DFT results

Task: estimate the rev-vdW-DF2//r2SCAN+rVV10 result for the etch step (*Si)2(*SiH)SiH + Br(g) → (*Si)2(*SiH)Si• + HBr(g) (Br• taking H) on H/Si(100)-(2×1) with H-Si-Si-H dimers (simulation box with 1.18 nm² in-plane area) (remark: r2SCAN+rVV10 missed its lab check on barriers; a barrierless path may exist; a lower path may exist; semilocal DFT tends to lower or remove radicals' barriers; the saddle may be that of another motion; without the halogen atom's spin-orbit coupling).
Answer: saddle-point energy relative to the separated-reactant asymptote -0.87 eV

Task: estimate the rev-vdW-DF2 on r2SCAN+rVV10 geometries result for the reaction Si-N + HBr → Si-Br + H-N of one molecule with one Si-N bond in amorphous SiOCN with 11 at.% H (Si₄₀O₄₀N₁₈C₁₀H₁₄ model) (one 1.69 Å bond picked for low TS energy, with 2 O and 2 N on the attacked Si and 1 H and 2 Si on the leaving N, whose other bonds make 117° and 135° with the reacting bond) (remark: barely checked against measurements; the glass is a bond-switching model; probably about 0.2 eV too low, to judge by coupled cluster on molecules; the highest of 2 saddles; the attacked bond doesn't fully break).
Answer: TS energy (relative to the isolated molecule and bare glass) 0.11 eV and energy barrier relative to the most stable pre-reaction complex at the bond 0.57 eV

Q: What does PBE0-D3(BJ) on r2SCAN+rVV10 geometries give for the reaction Si-Si + CH3OH → Si-OCH3 + H-Si of one molecule with one Si-Si bond in hydrogenated amorphous silicon carbide (a-SiC:H, 42 at.% H, Si₄₀C₄₄H₆₀ cell) (representative site, bond length 2.47 Å, first shell of attacked Si: 3 C + 1 Si, first shell of leaving Si: 3 C + 1 Si at 101°, 110°, 119° to the bond) (remark: barely checked against measurements; the glass is a bond-switching model; probably about 0.2 eV too low, to judge by coupled cluster on molecules)?
A: The TS energy (relative to the isolated molecule and bare glass) is 2.74 eV and the energy barrier relative to the most stable pre-reaction complex at the bond is 0.92 eV.

Task: estimate the r2SCAN on r2SCAN+rVV10 geometries result for the reaction Si-CH3 + CH3OH → Si-OCH3 + CH4 of one molecule with one Si-CH3 bond in methylated silica glass (SiCOH) with equal numbers of methyl groups and Si atoms (simulation cell Si₂₂C₂₂O₃₃H₆₆) (one bond selected for low ETS, r = 1.84 Å, θ(Si–C–X) = 111°/111°/112°, nearest neighbors of attacked Si: 3 O and 1 C, of leaving C: 3 H and 1 Si) (remark: barely checked against measurements; the glass is a bond-switching model; probably about 0.2 eV too low, to judge by coupled cluster on molecules).
Answer: TS energy (relative to the isolated molecule and bare glass) 1.79 eV and energy barrier relative to the most stable pre-reaction complex at the bond 2.07 eV